We ran HSE03 on AgCuTi8Zn2 (#139) and found that its volume is 16 Å³/atom.
We ran LDA on Ir2NiZr (#123) and found that its lowest optical phonon at the zone centre (negative if imaginary) is 143.2 cm⁻¹.
We ran LDA on Se3SnTeZr (#156) and found that its volume is 25 Å³/atom.
When Li2MgS4Sn (#10) (on the lattice of Li2MgSnSe4) is calculated with PBEsol, the lowest optical phonon at the zone centre (negative if imaginary) is -71.60 cm⁻¹.
When C4HfNb2Ti (#10) is calculated with HSEsol, the computed band gap is 0.0 eV.
When AgAl9MoW (#149) is calculated with r2SCAN, the volume is 15 Å³/atom.
We ran GFN1-xTB (tight binding) on SiSn (Cm) (remark: without LO-TO splitting) and found that its top optical phonon is 473 cm-1.
We ran HSE06 on CaFHO (#160) (+1.6% biaxial strain in the (0001) plane) and found that its volume is 14 Å³/atom.
We ran r2SCAN+D3(BJ)-ATM on BaTiP2O8 (P-3m1) and found that its energy of formation is -3.0 eV/atom.
We ran HSEsol+SOC on GeSi5Sn2 (#35) and found that its mean electron mass is 0.49 m_e.
When HfTiCN (R3m) (on the lattice of VTiCN) is calculated with PBEsol, the resistivity from phonons at 300 K (in the basal plane) is 7.042 μΩ cm, the resistivity from phonons at 300 K (along c) is 6.489 μΩ cm, the electron-phonon coupling constant λ is 0.368 and the electrons' mean free path at 300 K is 13.36 nm.
When BaMgOPo (#186) is calculated with r2SCAN, the hole mass (harmonic mean over directions) is 0.423 m_e.